amorphous SiO2 with 4.1 OH per nm², reaction O-H* + O-Al(OiPr)2* → (O)2Al(OiPr)* + iPrOH (later ligand exchange; following O-H* + Al(OiPr)3 → O-Al(OiPr)2* + iPrOH; the grafted Al is bonded to one O and one OH of the surface), 1.45 nm² cell by r2SCAN+rVV10 (remark: one patch of a glass that a learned potential made) -> highest occupied level of the slab (before the step, relative to vacuum) -6.46 eV, lowest unoccupied level of the slab (before the step, relative to vacuum) -1.66 eV, change in the cell's outward dipole (at the transition state, from the surface before the step) 0.16 e Å
amorphous In-Ga mixed oxide with a molar In-to-Ga ratio of 2:1, Ga atom (neighbours O at 1.88, 1.90, 1.95 and 2.18 Å; H at 1.68 Å; nearest metal In at 3.14 Å; 1.68 Å from the defect) at interstitial H (charge -1; as H on metal; nearest metals Ga at 1.7 Å, In at 1.9 Å, Ga at 3.0 Å, In at 3.2 Å and In at 3.4 Å) by r2SCAN meta-GGA (remark: not checked against measurements; a learned potential made the glass; the structure isn't a minimum in HSE06; usually not the lowest form at this charge; without the cell's charged background, about 0.2 eV higher per unit of positive charge; with the core hole its sign may differ) -> initial-state Ga 1s binding-energy shift (relative to its element's mean in the defect-free film) 0.05 eV, initial-state Ga 1s binding-energy shift (relative to the same atom without the defect) 0.03 eV
Pt [Fm-3m], (335) surface, unreconstructed, vicinal to (111) by DFT (PBEsol) (remark: not checked against measurements) -> work function 5.7 eV [measured: Pt (Fm-3m): work function 5.32 eV (Richardson plot, thermionic emission)]
InAl3P4 [P-43m], Ir on In's site, an ordered alloy by r2SCAN with HSE06 band edges -> highest stable charge 2 e, lowest stable charge -1 e
(0001)-oriented wurtzite-phase ZnO, surface-hydroxylated to 5.6 bridging OH groups/nm², C atom (in C3H10NOSn; bonded to 3 H and Sn) of the adsorbed product of the step O-SnMe(NMe2)2* + H2O → O-SnMe(NMe2)(OH)* + HNMe2 (earlier: SnMe(NMe2)3 binds at O-H and loses NMe2 as HNMe2), coverage 0.92 per nm² by PBEsol ΔSCF on r2SCAN+rVV10 geometries (remark: its lab check passed, but had no case like this; the slab has an unscreened polarization field; the slab's own field lowers the top's lines by roughly 0.2 eV against the substrate's; the product may have lower forms) -> core-level C 1s binding energy (from the vacuum level of the adsorbate-free surface, calibrated to one measured line) 287.83 eV
hafnium zirconium oxide HfZrO₄ [Pc], yttrium replacing hafnium paired with tungsten replacing hafnium, polar orthorhombic phase, Hf and Zr in alternate (001) planes, charge -1, spin 1, about C1 symmetry, nucleus: W with 7 O at 2.03 to 2.29 Å, part of the defect and with the most spin by HSE06 hybrid DFT (remark: transition-metal guests' couplings missed their lab check; much of the isotropic part may be the PAW potential's error; the PAW potential made test molecules' isotropic parts too large; the orbital term is left out, and may be large; the isotropic part lacks core polarization; in a test radical the isotropic part was over 25% off the all-electron value) -> isotropic ¹⁸³W hyperfine coupling a -181 MHz
polar orthorhombic HfO₂ [Pca2₁], yttrium replacing hafnium paired with nitrogen replacing oxygen, in its lowest form at each charge by HSE06 hybrid DFT (remark: not checked against measurements) -> transition level above valence band (+2/+1) 1.79 eV, pressure coefficient of the transition level's height above the valence band (+2/+1) -2 meV/GPa, pressure coefficient of the transition level's depth below the conduction band (+2/+1) 11 meV/GPa
amorphous Nb2O5, one N2 molecule, at one cell's bottleneck, in a ring of 5 Nb and 5 O atoms, centred 1.98 Å from the nearest atom of the undisturbed glass, closest contact N to O 2.29 Å by r2SCAN+rVV10 (remark: a learned potential made the glass; bonds of the glass change) -> length of the hop over the barrier 4.5 Å, largest net move of an atom of the glass in the hop over the barrier 1.3 Å, barrier of that single hop from its shallower side (at coarser settings) 0.76 eV, barrier of that single hop from its deeper side (at coarser settings) 1.60 eV
amorphous Ga-Zn mixed oxide with a molar Ga-to-Zn ratio of 1:2, O atom (bonded to 1 Ga and 2 Zn at 1.82 to 1.99 Å), defect-free, quenched sample 6 by r2SCAN meta-GGA (remark: such values missed their lab check; a learned potential made the glass) -> quadrupole coupling C_Q of ¹⁷O 4.33 MHz, field-gradient asymmetry η 0.84
gaseous Co(vtms)(CO)(NO), name: carbonyl(nitrosyl)(vinyltrimethylsilane)cobalt by binary-encounter-Bethe (BEB) theory on G0W0 levels//ωB97X-D3(BJ) (remark: not checked against measurements; spin-contaminated) -> total electron-impact ionization cross section at 50 eV 25.9 Å², total electron-impact ionization cross section at 70 eV 27.9 Å², total electron-impact ionization cross section at 100 eV 27.8 Å², total electron-impact ionization cross section at 200 eV 23.1 Å², total electron-impact ionization cross section at 500 eV 14.2 Å², total electron-impact ionization cross section at 1000 eV 8.79 Å²
ZB GaAs, arsenic vacancy paired with selenium replacing arsenic, net spin 0 μB at charge +2 and 1 μB at charge +1 by DD-r2SCAN (remark: one charge is never the lowest (negative U); the pair isn't bound at some charges; such values missed their lab check) -> relaxation energy (charge +2, from the geometry of charge +1) 0.56 eV, relaxation energy (charge +1, from the geometry of charge +2) 0.52 eV
anatase-type TiO₂ with 1 Zn on the Ti sublattice and 1 Zn in interstitial positions per 16 formula units, lowest arrangement found, stress-free, space group Pm, the ideal anatase cell's axes a ≤ b, single domain at 0 K and fixed strain by DFT (PBEsol) (remark: the same calculation in r2SCAN+rVV10 missed its lab check; functionals give different space groups; the cell is polar, so this may be a frozen ferroelectric's response) -> mean static permittivity 79.6, static permittivity along a 125, static permittivity along b 85.5, static permittivity along c 27.9
diamond cubic Si [Fd-3m], B on Si's site next to interstitial Si, net spin 0 μB at charge +1 and 1 μB at charge 0 by HISS (remark: one charge is never the lowest (negative U); this method missed its lab check) -> transition level above valence band (+1/0) 1.10 eV, transition level below conduction band (+1/0) 0.32 eV
β-Ga2O3 [C2/m], Al on Ga's site next to a vacancy of O, on the Ga site with 6 O neighbours at a mean 2.00 Å and the O site with 4 Ga neighbours at a mean 2.01 Å, net spin 0 μB at charge +2 and 1 μB at charge +1, in a metastable form at charge +1 by r2SCAN meta-GGA (remark: one charge is never the lowest (negative U); it has rearranged away from the named sites; the pair isn't bound at some charges; such values missed their lab check) -> relaxation energy (charge +2, from the geometry of charge +1) 0.87 eV, Huang Rhys factor (charge +2, from the geometry of charge +1) 25, effective phonon energy (charge +2, along the +2/+1 configuration coordinate) 27 meV, effective phonon energy (charge +1, along the +2/+1 configuration coordinate) 18 meV
cubic zinc-blende ZnO with Ce substituted on 2.08% of the cation sites and 2.08% of the cation sites left vacant for charge compensation, stress-free, one quasi-random Zn46CeO48 cell by r2SCAN+rVV10 -> volume per cation site 23.39 Å³
monoclinic ZrO₂ [P2₁/c], iridium replacing zirconium, charge -2, spin 1/2, about C1 symmetry, nucleus: Zr with 7 O at 2.03 to 2.29 Å, 3.81 Å from the atom with the most spin by HSE06 hybrid DFT (remark: hardly checked against measurements for such a metal; this charge is never the stable one; the isotropic part lacks core polarization) -> axial ⁹¹Zr hyperfine coupling b (A∥ = a + 2b) -0.46 MHz
reaction Rh(acac)3* → Rh(CH₃C(O)CHC(CH₂)O)(acac)2* + H* on Rh(211) precovered with 5.6 Al per nm², 1.78 nm² cell, acac: acetylacetonate by rev-vdW-DF2 (remark: this method missed its lab check on clean surfaces' barriers) -> activation barrier from the adsorbed reactant 0.38 eV, energy of the transition state relative to the gas-phase reactant -2.57 eV, energy of the transition state less that on the clean surface, both relative to the gas -0.16 eV
CH3 adsorbed on Al-terminated θ-CuAl2(001) precovered with 3.3 dmap per nm², 1.83 nm² cell, dmap: 1-dimethylamino-2-propoxide by optB88-vdW//rev-vdW-DF2 (remark: the same calculation in rev-vdW-DF2 missed its lab check on clean surfaces; the clean surface's cell may differ in width) -> change in adsorption energy from the clean surface (positive if weaker) -0.02 eV
H* on Al/Rh-terminated RhAl(110) with 3.0 CH₂CHCH₂* per nm², 1.01 nm² cell by rev-vdW-DF2 -> net Bader charge on the adsorbate -0.39 e, work function change on adsorption -0.04 eV, highest harmonic wavenumber of the adsorbate 1051 cm-1
AuAl2 [Fm-3m], N at a vacancy of Au near Au on Al's site by RPBE (remark: not checked against measurements) -> formation energy relative to that of interstitial N next to a vacancy of Al -0.64 eV
amorphous indium gallium zinc oxide with an atomic ratio of In:Ga:Zn = 1:3:6, Zn atom (neighbours O at 1.96, 1.98, 2.01, 2.08 and 2.28 Å; nearest metal Ga at 2.86 Å; 4.99 Å from the defect) at an O vacancy holding one H (charge 0; as H on metal; the missing O was bonded to 1 In, 1 Ga and 1 Zn; nearest metals Ga at 2.1 Å, Zn at 2.2 Å, In at 2.2 Å, Zn at 3.3 Å and Zn at 3.5 Å) by HSE06 on r2SCAN geometries (remark: a learned potential made the glass; it may ionize in a larger cell; this form is never the stable one in HSE06) -> net s spin on the atom (in its PAW sphere) 0.006 electrons, net p spin on the atom (in its PAW sphere) 0.003 electrons, net d spin on the atom (in its PAW sphere) 0.000 electrons
hexagonal GeO₂, vacancy-mediated carbon diffusion on the oxygen sublattice, path: the lowest for long-range travel, charge 0 by DFT (PBEsol) (remark: a rival form or path lies close; the supercell may bias an open shell's anisotropy; not checked against measurements) -> lowest principal value of the saddle's elastic dipole less the ground state's orientation average (positive if it expands the crystal) 0.4 eV, middle principal value of the saddle's elastic dipole less the ground state's orientation average (positive if it expands the crystal) 1.7 eV, highest principal value of the saddle's elastic dipole less the ground state's orientation average (positive if it expands the crystal) 7.4 eV
aqueous conversion of [NiCl4(H2O)2]⁻ (octahedral, doublet) to [NiCl4]⁻ (tetrahedral, quartet), balanced by liquid water by LC-ωPBE-D3(BJ)/SMD//B3LYP-D4 with no outer waters (remark: not checked against measurements) -> standard Gibbs energy change at 25 °C -28.6 kJ/mol
one Sc atom on free-standing graphene bearing a double vacancy with 4 rim substitutions alternating between N and O by rev-vdW-DF2 on r2SCAN+rVV10 geometries (remark: the same calculation in r2SCAN+rVV10 missed its lab check) -> binding energy (at its deepest site, against the free atom, positive if bound) 5.14 eV, energy relative to the free atom (at the transition state for passing through) -4.49 eV, energy relative to an adatom on the pristine sheet (at its deepest site) -3.59 eV, energy relative to an adatom on the pristine sheet (at the transition state for passing through) -2.94 eV
Ta(110) whose terrace holds 3.3 F atoms per nm², etch step *TaF3 + *F → TaF4(g) (the Ta is an adatom, and takes F from the terrace), 1.23 nm² cell by r2SCAN+rVV10 (remark: not checked against measurements; the open-shell product is less sure) -> desorption energy of the gaseous product 3.70 eV, desorption energy of the gaseous product (from its lowest adsorbed form found) 3.98 eV
the reaction TiCpCl3(g) + 3/2 Si2H6(g) → TiSi2(s) + CpH(g) + SiCl2(g) + 7/2 H2(g) + HCl(g) by optB88-vdW//rev-vdW-DF2 (remark: this method missed its lab check, putting depositions too far uphill) -> electronic reaction energy 2.94 eV, reaction free energy with each gas at 1 bar (200 °C) 0.54 eV, reaction free energy with each gas at 1 bar (300 °C) 0.09 eV, reaction free energy with each gas at 1 bar (400 °C) -0.37 eV
diamond-cubic Ge, nitrogen-vacancy complex, at the measured lattice, charge 0, spin 1/2, about Cs symmetry, nucleus: Ge with 4 Ge at 2.45 to 2.47 Å, 2.47 Å from the atom with the most spin, mean of 2 alike by r2SCAN on HSE06 geometries (remark: probably depends on the cell's size; sensitive to the k-mesh) -> net spin on the atom (in its Voronoi cell) 0.042 electrons
NiAl(110) slab, initially bare, with S surface coverage of 13.0 atoms per square nanometre, 0.92 nm² cell by r2SCAN+rVV10 (remark: a rebuilt layer, which a real surface needn't reach; from a provisional projection; r2SCAN+rVV10's magnetism here may be an artefact) -> mean ICOHP of the intact back bonds to Ni before the modification (surface Al bonded to 1 S of the added atoms) -1.34 eV, mean ICOHP of the intact back bonds to Ni after the modification (surface Al bonded to 1 S of the added atoms) -1.42 eV
amorphous In-Ga mixed oxide with a molar In-to-Ga ratio of 1:2, O atom (neighbours Ga at 1.88 Å (which has 4 O), Ga at 1.93 Å (4 O), In at 2.12 Å (6 O); 2.1 Å from the defect) at an O vacancy (charge +2; the missing O was bonded to 3 In and 1 Ga; nearest metals Ga at 2.3 Å, In at 2.3 Å, In at 2.4 Å, In at 2.7 Å and Ga at 2.9 Å), 1 eV broadening, energy scale calibrated to ZnO's measured peak by r2SCAN with half a core hole (remark: such values missed their lab check; a learned potential made the glass) -> onset of the O K-edge absorption (where the cross-section reaches 0.25 Mb) 532.39 eV, centroid of the O K-edge absorption (over 528 to 548 eV) 538.88 eV, peak energy of the O K-edge absorption (1st of 2 peaks) 534.8 eV, peak energy of the O K-edge absorption (2nd of 2 peaks) 538.8 eV
4H-SiC [P6₃mc], scandium replacing silicon paired with scandium replacing silicon, on the quasi-cubic site of Si and the quasi-cubic site of Si, net spin 1 μB at charge -1 and 0 μB at charge -2 by DD-r2SCAN (remark: the pair isn't bound at some charges; from an extrapolated curve; such barriers missed their lab check, and real ones can be far lower) -> classical capture barrier from the configuration-coordinate curves (hole capture at charge -2) 0.46 eV
Si_Al near the a-Al₂O₃/a-SiO₂ interface, 1.0 Å into the amorphous Al2O3 from interface 2, at a site bonded to 4 O, Fermi level at the VBM of amorphous Al2O3, against Si and fcc Al by HISS (remark: one site in one model; a hybrid's energy for a metal is a doubtful reference; not checked against measurements) -> formation energy (charge +1) -2.74 eV, formation energy (charge 0) 3.97 eV, formation energy (charge -1) 9.93 eV
bare Au(111), ordered monolayer of the amine C8H19N (R-NH2 → RNH2*, R = octyl), 3.92 molecules per nm², 2 per cell by BEEF-vdW on rev-vdW-DF2 geometries (remark: not checked against measurements; without the herringbone reconstruction; not every molecule is bonded to the surface) -> reaction energy per molecule (from the uncoated surface and the gas, negative if favourable) -0.64 eV